crystal; case; functional; remark; harmonic vibrational wavenumber ν̃ [cm-1]
α-cristobalite SiO2(101) surface with 4.9 single silanol groups per nm²; "band of the O-H stretch of OH bonded to Hf (the highest in wavenumber of 3 such; one mode per cell) at the reacting site before the step Hf-O-H* + AlMe3 → Hf-O-AlMe2* + CH4 (earlier: HfCl4 binds at O-H and loses Cl as HCl, then H2O replaces the grafted group's Cl with OH, releasing HCl (three times)), cell covering 1.6 square nanometres"; rev-vdW-DF2; such values missed their lab check in r2SCAN+rVV10; 3804